Within GFN1-xTB (tight binding), rhombohedral CGeSi₆ (R3m, no. 160) (at p = 10 GPa) is found to have an average DOS within approximately ±0.2 eV of the Fermi level of 0.084 states/eV per atom.

LuO2 (P-1) was studied in DFT-PBEsol, where its average DOS within approximately ±0.2 eV of the Fermi level equals 0.454 states/eV per atom.

rhombohedral AsGa₂N (R3m, no. 160) (at p = 12 GPa) was studied in AM05, where its average DOS within approximately ±0.2 eV of the Fermi level equals 0.123 states/eV per atom.

hexagonal AsCTi₂ (P6₃/mmc, no. 194) was studied in DFT-r2SCAN, where its average DOS within approximately ±0.2 eV of the Fermi level equals 0.620 states/eV per atom.

trigonal intermetallic MgLaAg₂Zn₂ (P-3m1, no. 164) was studied in DFT-HSE06, where its average DOS within approximately ±0.2 eV of the Fermi level equals 0.571 states/eV per atom.

tetragonal intermetallic W₅NbAl₂ (P-4m2, no. 115) was studied in mBEEF, where its average DOS within approximately ±0.2 eV of the Fermi level equals 0.279 states/eV per atom.

Within DFT-PBEsol, orthorhombic platinum bismuth telluride (PtBiTe) (Pmn2₁, no. 31) is found to have an average DOS within approximately ±0.2 eV of the Fermi level of 0.519 states/eV per atom.

Within BEEF-vdW, cubic intermetallic KSrMgIn (F-43m, no. 216) is found to have an average DOS within approximately ±0.2 eV of the Fermi level of 0.970 states/eV per atom and a mean magnitude of the group velocity on the Fermi surface of 4.657 10⁵ m/s.

tetragonal rhodium zinc germanide (Rh₂ZnGe) (P4/mmm, no. 123) was studied in BEEF-vdW, where its average DOS within approximately ±0.2 eV of the Fermi level equals 0.403 states/eV per atom and its mean magnitude of the group velocity on the Fermi surface equals 4.154 10⁵ m/s.

Within DFT (LDA), cubic intermetallic Zr₆AgIn (Pm-3, no. 200) is found to have an average DOS within approximately ±0.2 eV of the Fermi level of 0.866 states/eV per atom.

Sc4PdHg (P4/mmm) was studied in WC, where its average DOS within approximately ±0.2 eV of the Fermi level equals 1.486 states/eV per atom.

tetragonal intermetallic Zr₄PtGa (I422, no. 97) was studied in DFT-PBEsol, where its average DOS within approximately ±0.2 eV of the Fermi level equals 1.002 states/eV per atom, its modulus of rigidity (Hill average) equals 26.45 GPa, its E_VRH equals 74.40 GPa, its elastic modulus C11 equals 179.3 GPa, its elastic modulus C12 equals 111.1 GPa and its elastic modulus C13 equals 113.0 GPa.

hexagonal barium silver copper arsenide (Ba₂AgCuAs₂) (P-6m2, no. 187) was studied in rev-vdW-DF2, where its average DOS within approximately ±0.2 eV of the Fermi level equals 0.065 states/eV per atom.

rhombohedral intermetallic Ir₃Cu (R-3m, no. 166) was studied in DFT-r2SCAN, where its average DOS within approximately ±0.2 eV of the Fermi level equals 0.753 states/eV per atom, its mean magnitude of the group velocity on the Fermi surface equals 5.850 10⁵ m/s, its modulus of rigidity (Hill average) equals 165.3 GPa, its E_VRH equals 421.3 GPa, its elastic modulus C11 equals 604.4 GPa and its elastic modulus C12 equals 184.5 GPa.

Within DFT-HSE06, hexagonal ordered Zr₃Ga₀.₅Al₀.₅ (P-6m2, no. 187) is found to have an average DOS within approximately ±0.2 eV of the Fermi level of 0.643 states/eV per atom.

monoclinic intermetallic Nb₂Ta (C2/m, no. 12) was studied in rev-vdW-DF2, where its average DOS within approximately ±0.2 eV of the Fermi level equals 1.444 states/eV per atom and its mean magnitude of the group velocity on the Fermi surface equals 4.638 10⁵ m/s.

Within DFT-PBEsol, orthorhombic ordered WSi₀.₅Ge₁.₅ (Amm2, no. 38) is found to have an average DOS within approximately ±0.2 eV of the Fermi level of 0.224 states/eV per atom, a modulus of rigidity (Hill average) of 159.4 GPa, an E_VRH of 378.3 GPa, a directionally averaged bare plasma frequency of 2.667 eV, a directionally averaged resistivity–mean free path product of 42.48 10⁻¹⁶ Ω m² and a ν (Hill average) of 0.187.

Within DFT-HSE06, tetragonal strontium copper germanide (SrCuGe₃) (I4mm, no. 107) (constrained to the SrPtGe₃ lattice) is found to have an average DOS within approximately ±0.2 eV of the Fermi level of 0.201 states/eV per atom.

Within PBEsol+SOC, monoclinic CoGe₂N₂S₂ (C2/m, no. 12) (at p = 2 GPa) is found to have an average DOS within approximately ±0.2 eV of the Fermi level of 0.373 states/eV per atom.

Within SCAN, hexagonal strontium cadmium silicide (SrCdSi) (P6₃/mmc, no. 194) is found to have an average DOS within approximately ±0.2 eV of the Fermi level of 0.165 states/eV per atom.

trigonal Se₄Sn₃Te₂ (P3m1, no. 156) (at p = 2 GPa) was studied in r²SCAN+D3(BJ), where its average DOS within approximately ±0.2 eV of the Fermi level equals 0.153 states/eV per atom.

Within DFT-r2SCAN, monoclinic intermetallic ScMo₅ (C2/m, no. 12) ((001) biaxial strain, ε = +1.5%) is found to have an average DOS within approximately ±0.2 eV of the Fermi level of 0.661 states/eV per atom, a strain-induced change in total energy of 8.700 meV/atom and a direction-averaged in-plane stress σip (positive for tension) of 5.554 GPa.

Within DFT-r2SCAN, Ca2CuO3 (Immm) (+2% biaxial strain in the (100) plane) is found to have an average DOS within approximately ±0.2 eV of the Fermi level of 0.119 states/eV per atom, a strain-induced change in total energy of 11.14 meV/atom and a direction-averaged in-plane stress σip (positive for tension) of 6.928 GPa.

trigonal tungsten silicide (W₂Si) (P-3m1, no. 164) was studied in DFT-r2SCAN, where its average DOS within approximately ±0.2 eV of the Fermi level equals 0.612 states/eV per atom, its mean magnitude of the group velocity on the Fermi surface equals 6.469 10⁵ m/s, its directionally averaged bare plasma frequency equals 7.482 eV, its ωp (basal plane) equals 7.002 eV, its ħω_p,c equals 8.359 eV and its directionally averaged resistivity–mean free path product equals 6.577 10⁻¹⁶ Ω m².

Within LDA+U+SOC, cubic intermetallic ScMnCo₄ (F-43m, no. 216) is found to have an average DOS within approximately ±0.2 eV of the Fermi level of 1.389 states/eV per atom, a max. atomic spin moment ms of 3.292 μ_B and a largest orbital moment magnitude on any atom of 0.074 μ_B.

Within vdW-DF3-opt1, tetragonal intermetallic LaPtAl₃ (I4mm, no. 107) (constrained to the SrPtAl₃ lattice) is found to have an average DOS within approximately ±0.2 eV of the Fermi level of 0.533 states/eV per atom.

cubic tantalum silicide (TaSi) (P2₁3, no. 198) was studied in OFR2, where its average DOS within approximately ±0.2 eV of the Fermi level equals 0.313 states/eV per atom.

Within DFT-HSE06, tetragonal intermetallic TaAg₂Al₃ (P4mm, no. 99) is found to have an average DOS within approximately ±0.2 eV of the Fermi level of 0.400 states/eV per atom.

Within SCAN, Co3SiAl2 (P4/mmm) is found to have an average DOS within approximately ±0.2 eV of the Fermi level of 0.325 states/eV per atom, a spin polarization near EF of 54.18 % and a max. atomic spin moment ms of 0.650 μ_B.

Within DFT-r2SCAN, hexagonal intermetallic Ti₅V (P-62m, no. 189) is found to have an average DOS within approximately ±0.2 eV of the Fermi level of 1.372 states/eV per atom.

Within vdW-DF2, orthorhombic intermetallic NiAu₂Cu (Pmmm, no. 47) is found to have an average DOS within approximately ±0.2 eV of the Fermi level of 0.577 states/eV per atom and a mean magnitude of the group velocity on the Fermi surface of 4.654 10⁵ m/s.

Within MN15-L, trigonal rubidium silicide (RbSi) (P3m1, no. 156) is found to have an average DOS within approximately ±0.2 eV of the Fermi level of 0.421 states/eV per atom.